We ran HSE06 hybrid DFT on MgPbZnSe3 (P3m1) and found that its calculated smallest direct gap is 1.587 eV. When Ca₂LaAgSe₄ (Cmmm, no. 65) is calculated with HSE12s, the calculated smallest direct gap is 2.983 eV. When Pb3CdTe4 (R-3m) is calculated with GW (G0W0 from r²SCAN), the calculated smallest direct gap is 1.197 eV. When Zn₆S₃SeTe₂ (Cm, no. 8) is calculated with r2SCAN meta-GGA, the calculated smallest direct gap is 1.167 eV. When InGa3P4 (P3m1) is calculated with DFT-LDA, the calculated smallest direct gap is 0.788 eV. We ran B1WC on NaIF (I4/mmm, no. 139) and found that its calculated smallest direct gap is 1.605 eV. When AlTe₂ (P-1, no. 2) is calculated with HSE12s, the calculated smallest direct gap is 0.921 eV. We ran HSE06 hybrid DFT on Sc₂GaAlN₄ (I-4, no. 82) (uniaxially strained by -1.5% along [110]) and found that its calculated smallest direct gap is 4.100 eV. When CuBiO₂ (Pma2, no. 28) is calculated with PBE0, the calculated smallest direct gap is 2.846 eV. When K2ZrCu2S4 (C2/m) is calculated with HSE06 hybrid DFT, the calculated smallest direct gap is 0.934 eV. When SrSnZr₂O₆ (R3, no. 146) is calculated with HSE06 hybrid DFT, the calculated smallest direct gap is 4.194 eV and the directional harmonic mean hole mass ⟨1/mh*⟩⁻¹ is 1.116 m_e. When In₇GaP₂As₆ (Pmm2, no. 25) is calculated with SCAN0, the calculated smallest direct gap is 1.302 eV. We ran GW (G0W0 from r²SCAN) on TlCu₂InCl₆ (R-3, no. 148) (uniaxially strained by -2.25% along [11-20]) and found that its calculated smallest direct gap is 2.744 eV. When In₂AlBN₄ (Pm, no. 6) is calculated with DFT (PBEsol), the calculated smallest direct gap is 0.940 eV. We ran optB88-vdW on C₆H₈Cl₄Hg₂N₂ (P-1, no. 2) and found that its calculated smallest direct gap is 2.856 eV. When PbZn₅S₅Se (P3m1, no. 156) (at the lattice parameters of HgZn₅S₅Se) is calculated with HSE06 hybrid DFT, the calculated smallest direct gap is 2.246 eV and the directional harmonic mean hole mass ⟨1/mh*⟩⁻¹ is 0.598 m_e. We ran sX-LDA on lead sulphide (Amm2, no. 38) (biaxially strained by +1.5% in the (001) plane, cell otherwise fixed) and found that its calculated smallest direct gap is 0.956 eV. Experimentally, unstrained PbS (rocksalt, Fm-3m) has a smallest direct gap of 0.41 eV (300 K). When C22H24S2 (P-1) (at 2 GPa) is calculated with PBEsol+D3(BJ), the calculated smallest direct gap is 2.582 eV. We ran HSE12s on strontium thioaluminate (I422, no. 97) (at the lattice parameters of BaAl₂S₄) and found that its calculated smallest direct gap is 4.893 eV. We ran HSE06 hybrid DFT on Al₅PAs₃Sb (Imm2, no. 44) (at the lattice parameters of Ga₅PAs₃Sb) and found that its calculated smallest direct gap is 1.781 eV. We ran HSE06+D3(BJ) on C4H10Te (P1) and found that its calculated smallest direct gap is 3.567 eV and its directional harmonic mean hole mass ⟨1/mh*⟩⁻¹ is 3.380 m_e. We ran HSE06 hybrid DFT on Na₂UF₈ (I4/mmm, no. 139) (ε_biax = +2.4% in the (001) plane) and found that its calculated smallest direct gap is 4.887 eV, its directional harmonic mean hole mass ⟨1/mh*⟩⁻¹ is 4.652 m_e, its elastic strain energy is 1.809 meV per atom and its average in-plane stress (tensile positive) is 0.746 GPa. When Cd5BeS5Se (Cm) is calculated with r2SCAN meta-GGA, the calculated smallest direct gap is 1.691 eV. When Pt₂SnGeSe₂ (P2₁, no. 4) (ε_biax = -3% in the (001) plane) is calculated with HSE06 hybrid DFT, the calculated smallest direct gap is 1.390 eV, the elastic strain energy is 33.50 meV per atom and the average in-plane stress (tensile positive) is -9.451 GPa. We ran MGGAC on fergusonite lutetium orthotantalate (C2/c, no. 15) (biaxially strained by +2% in the (100) plane, cell otherwise fixed) and found that its calculated smallest direct gap is 4.970 eV. When Sn₃Zr₂SSe₉ (P3m1, no. 156) (uniaxially strained by +3% along [11-20]) is calculated with HSEsol, the calculated smallest direct gap is 1.529 eV. When C₂N₄O₄Te₃ (C2/c, no. 15) (uniaxially strained by +3% along [100]) is calculated with rVV10, the calculated smallest direct gap is 0.413 eV. We ran HSE06 hybrid DFT on K₂Sb₂SSe₃ (P1, no. 1) (under 2 GPa) and found that its calculated smallest direct gap is 1.767 eV and its directional harmonic mean hole mass ⟨1/mh*⟩⁻¹ is 0.590 m_e. When Mg₂CuAlS₄ (I-42m, no. 121) (at the lattice parameters of Mg₂CuAlSe₄) is calculated with HSE06 hybrid DFT, the calculated smallest direct gap is 2.852 eV. When PdSnS₂Te (C2/m, no. 12) is calculated with HSE06 hybrid DFT, the calculated smallest direct gap is 1.853 eV. When Ba₂TlSbO₆ (Fm-3m, no. 225) (ε_biax = -4.5% in the (001) plane) is calculated with r²SCANh, the calculated smallest direct gap is 1.549 eV. When mercury dichloride (Pnma, no. 62) (biaxially strained by +4.5% in the (100) plane, cell otherwise fixed) is calculated with rev-vdW-DF2, the calculated smallest direct gap is 2.784 eV. In the lab, unstrained HgCl2 (Pnma) shows a band gap of 4.4 eV.